We ran r2SCAN+rVV10 on one Au adatom on strained Rh(111) (εxx = εyy = +1.5%) (remark: not checked against measurements; the slab's magnetism may be an artefact) and found that its minimum activation energy for surface diffusion by hopping is 0.135 eV.
We ran RPBE on one adsorbed Y atom on the bare (110) surface of RuAl (remark: the same calculation in r2SCAN+rVV10 missed its lab check on metal adatoms) and found that its adatom binding energy relative to the free atom (negative = bound) is -5.023 eV.
When interstitial F complexed with F replacing C (Fᵢ–F_C) in 4H-carborundum (C_k site, net magnetic moment 1 μB when the charge is +1 and 0 μB when it is 0) is calculated with HSE06 (remark: such values missed their lab check), the Franck–Condon energy EFC in final charge state +1, from the ground-state geometry of initial charge state 0 is 0.15 eV, the Huang–Rhys factor on the q = +1 potential energy surface, starting from the q = 0 structure is 1.9, the effective mode energy in charge state +1, one-dimensional +1/0 configuration coordinate is 50 meV, the Franck–Condon energy EFC in final charge state 0, from the ground-state geometry of initial charge state +1 is 0.14 eV, the Huang–Rhys factor on the q = 0 potential energy surface, starting from the q = +1 structure is 1.9 and the effective mode energy in charge state 0, one-dimensional +1/0 configuration coordinate is 48 meV.
When Nb replacing Si (NbSi) in zircon-type hafnium(IV) silicate is calculated with r2SCAN with HSE06 band edges (remark: less sure for a partly filled d or f shell; the host's gap may be too narrow; this method missed its lab check), the (+1/0) thermodynamic transition level above the valence band edge is 4.84 eV, the (+1/0) thermodynamic transition level below the conduction band edge is 2.40 eV, the (0/−1) thermodynamic transition level above the valence band edge is 5.75 eV and the (0/−1) thermodynamic transition level below the conduction band edge is 1.49 eV.
When the reaction O-Ni(acac)* + H2 → O-NiH* + Hacac (co-reactant's ligand exchange; following O-H* + Ni(acac)2 → O-Ni(acac)* + Hacac; the grafted Ni is bonded to one O and one OH of the surface) on α-cristobalite SiO₂(101) surface with a single-silanol density of 4.9 nm⁻² (surface supercell of 1.63 nm²) is calculated with r2SCAN+rVV10, the Bader charge of reacting Ni (TS) is 1.17 e.
We ran optB88-vdW//rev-vdW-DF2 on CH₃CH₂OH adsorbed on Ir(111) precovered with hexafluoroacetylacetonate at 1.9 per nm² (1.61 nm² cell, hfac: hexafluoroacetylacetonate) (remark: the same calculation in rev-vdW-DF2 missed its lab check on clean surfaces) and found that its ΔE_ads (negative for stable adsorption) is -1.21 eV.
When the reaction SiCl4* → SiCl3* + Cl* on Si-terminated NbSi2(10-12) precovered with 13.7 Si per nm² (1.53 nm² cell) is calculated with r2SCAN+rVV10//rev-vdW-DF2 (remark: the same calculation in rev-vdW-DF2 missed its lab check on clean surfaces' barriers; the layer has a lower arrangement that the search missed; it binds differently on the clean surface), the ETS(covered) − ETS(clean), both relative to the gas phase is -0.12 eV.
We ran r2SCAN+rVV10 on one H2O molecule in borosilicate glass with four B to 15 Si (modelled as Si30B8O72) (at one cell's lowest site, centred 2.08 Å from the nearest atom of the undisturbed glass, closest contact O to B 1.71 Å, at rest) (remark: the glass is a bond-switching model) and found that its net Bader charge on the molecule is 0.03 e, its maximum intramolecular bond length d_max is 0.980 Å, its max. atomic displ. (host atoms) is 0.33 Å and its glass strain energy is 0.93 eV.
We ran RPBE on the bound vacancy–bromine pair in Ni (nickel) (Fm3̄m, no. 225) (ferromagnetic, Br with 12 Ni neighbors) (remark: rough, from a coarse k-mesh) and found that its relaxation volume is 8.3 Å³.
We ran r2SCAN+rVV10 on a gain peak (mostly the antisymmetric C-H stretch of CH3 bonded to N; the lower in wavenumber of 2 such) in the infrared difference spectrum (after less before, reacting groups only, field normal to the surface, 20 cm-1 line width) of the step Ti(NMe2)4 → Ti(NMe2)3* + NMe2* on Ru(0001) with hcp-site O at one-quarter-monolayer coverage in a (2×2) arrangement (simulation cell of 1.0 nm²) (remark: not checked against measurements; the product may have lower forms) and found that its IR band strength gained per cell, quoted for a single line with the same peak height is 5.8 km/mol.
We ran HSE06 ΔSCF on r2SCAN+rVV10 geometries on a surface F atom (bonded to Hf; 0.5 Å below the adsorbate-free surface's top heavy atom; one of 2 alike) beside intact adsorbed CoCp(CO)2 on fluorinated monoclinic HfO₂(1̄11) surface (18.3 F/nm²) (at a coverage of 0.76/nm²) (remark: its lab check passed, but had no case like this; the surface is metastable, as it has a lower form; a bond of the surface opens; less sure, as electrons probably drifted into a level that the hole pulls down) and found that its F 1s core-level binding energy (CLBE, from the surface's pre-adsorption vacuum level, aligned to one measured peak) is 691.14 eV.
We ran r2SCAN+rVV10 on an Y_Hf + V_O complex at the (110)-plane 180° domain wall in Pca2₁ orthorhombic Hf₀.₅Zr₀.₅O₂ (in-register polar layers, opposite tetragonal pattern on each side, c-axis alternating cation layers, defect charge +1, non-polar parent-cell positions (0, 0, 0) and (0.25, -0.25, 0.25), 3-fold-coordinated O site, 1 defect/74 Å² of wall, O traversing the cation plane during wall motion) (remark: not checked against measurements; depends on the cell's width) and found that its energy barrier for moving the defect-free domain wall over the same wall area is 0.245 eV.